DFT results

LiVSi2O6 pyroxene(110) surface, 12.5 Å film; MVS; E_vac − E_CBM 4.36 eV
BaCu2P4(010) surface [Fddd], 5.0 Å film; hybrid DFT (HSE06); E_vac − E_CBM 3.40 eV
InAl3N2P2(11-20) surface [P3m1], 3.5 Å film; hybrid DFT (HSE06); E_vac − E_CBM 3.53 eV
CsOsNO3(010) surface [Pnma], 7.3 Å film; DFT (r2SCAN); E_vac − E_CBM 3.84 eV
Pb2SnSTe2(11-20) surface [P3m1], 8.8 Å film; DFT (r2SCAN); E_vac − E_CBM 3.51 eV
W2MoS4Te2 [Cm], nanosheet, 1 layer; rev-vdW-DF2 (remark: doubtful); E_vac − E_CBM 3.47 eV
Ga2AlAsSe3(010) surface [Cm], 7.7 Å film; HSE12 (remark: doubtful: the cells may differ in a second way, such as a distortion that only some of them made, so their differences needn't come from the stated change); E_vac − E_CBM 3.82 eV
TlCl2Br [Cm], nanosheet, 2 layers; HISS+SOC (remark: doubtful); E_vac − E_CBM 5.08 eV
Sr2ZrSnO6(010) surface [P21/c], 8.7 Å film; HISS; E_vac − E_CBM 2.55 eV
Sr2ZnO2I2 [I4/mmm], nanosheet, 2 layers; DFT (PBEsol); E_vac − E_CBM 3.74 eV
Cs2MgCl4(100) surface [I4/mmm], 5.1 Å film; DFT (PBEsol); E_vac − E_CBM 1.38 eV
Y2ScN3(11-20) surface [P-3m1], 8.4 Å film; DFT (PBEsol); E_vac − E_CBM 2.69 eV
Rb2LiCrI6, thin film exposing the (10-10) face, about 14 Å thick (on the ordered crystal's own axes), with Cl for the outermost I; HSE03; E_vac − E_CBM 3.74 eV
Ba2Se3(010) surface [P-1], 4.9 Å film; TASK; E_vac − E_CBM 1.13 eV
germanium monoxide, point defect Al_Ge in a sheet, 6.25% Al; DFT (r2SCAN) (remark: doubtful); E_vac − E_CBM 3.07 eV
Ni2PtF8, thin film exposing the (001) face, about 8 Å thick (on the ordered crystal's own axes); DFT (r2SCAN) (remark: not the ground state); E_vac − E_CBM 5.54 eV
MgPbSnSe3(11-20) surface [P3m1], 6.2 Å film; revTPSS; E_vac − E_CBM 4.01 eV
AgCuF3(100) surface [Pnma], 5.5 Å film; DFT (r2SCAN) (remark: doubtful); E_vac − E_CBM 5.85 eV
NaCd4P3(11-20) surface [R-3m], 8.6 Å film; hybrid DFT (HSE06); E_vac − E_CBM 3.86 eV
GeS2 [Fdd2], (100) surface, 6.4 Å film; BEEF-vdW; E_vac − E_CBM 4.43 eV
GeSi5 [P2/c], (001) surface, 16.4 Å film, hydrogen-capped; DFT (LDA) (remark: doubtful: the cell's symmetry or starting geometry may have kept it from a lower structure); E_vac − E_CBM 4.20 eV
zirconium disulfide, point defect Se_S in a sheet, 5.56% Se; MS0 (remark: doubtful: the result may have an error that comes from the set-up or the analysis); E_vac − E_CBM 5.09 eV
Hf3Ti2Se10 [C2/m], sheet, 1 layer; rVV10; E_vac − E_CBM 5.42 eV
ZrPtSSe3 [Cm], nanosheet, 1 layer; LDA+SOC (remark: doubtful); E_vac − E_CBM 4.98 eV
ordered Cs0.5K0.5C(010) surface [Pnma], 5.9 Å film; HISS; E_vac − E_CBM 0.53 eV
MgPbBr4 [P2/m], nanosheet, 1 layer; r²SCAN+rVV10; E_vac − E_CBM 3.44 eV
CsCdInP2(100) surface [C2/m], 13.7 Å film; TASK; E_vac − E_CBM 1.77 eV
MnSn4Te5(110) surface [I4], 6.9 Å film; r²SCAN+rVV10 (remark: not the ground state); E_vac − E_CBM 3.56 eV
In2Ga2S3Se3 [C2], (100) surface, 19.0 Å film; hybrid DFT (HSE06); E_vac − E_CBM 5.25 eV
SbSe2 [C2/m], sheet, 1 layer; DFT (LDA); E_vac − E_CBM 4.28 eV
Ge2PtSe2Te2 [C2/m], nanosheet, 1 layer; rVV10; E_vac − E_CBM 5.02 eV
Te2Se [R3m], nanosheet, 2 layers; r²SCAN+D3(BJ) (remark: doubtful); E_vac − E_CBM 5.35 eV